Calculated properties

At the HSE06 hybrid DFT level, a Ge–Cd defect pair (Ge_Ga–Cd_Ga) in wurtzite GaN (charge +1, spin 1/2, about C1 symmetry, nucleus: Ga with 4 N at 1.92 to 1.97 Å, 1.94 Å from the atom with the most spin) (remark: the isotropic part lacks core polarization) shows an isotropic hf interaction constant a of ⁶⁹Ga of -93.7 MHz and a ⁶⁹Ga anisotropic hyperfine parameter b (A∥ = a + 2b) of 1.38 MHz.